Computed values

Formula & Symmetry & System & Theory & Remark & E$_{ST}$ [eV] \\
\hline
HgZnTe2 & P-4m2 & self-trapped electron & r2SCAN+rVV10 & no self-trapped carrier was found & 0.00 \\
tetragonal WOBr$_{4}$ & I4 & self-trapped electron & r2SCAN+rVV10 & no self-trapped carrier was found & 0.00 \\
Ba3SiO5 & I4/mcm & self-trapped hole & r2SCAN meta-GGA & - & 0.50 \\
InSiTe & R-3m & self-trapped hole & r2SCAN+rVV10 & no self-trapped carrier was found & 0.00 \\